Simulation summary

* CsHS$_2$O$_7$ in P$\bar{1}$, P$_{\mathrm{O}}$ center (site 7 of 7), substitution level 1/28: HSE06 lattice constant a 5.646 Å, lattice constant b 8.501 Å, lattice constant c 9.096 Å, average bond length at the dopant site (2 nearest neighbors) 2.165 Å, lattice volume change on a per-atom basis 4.835 %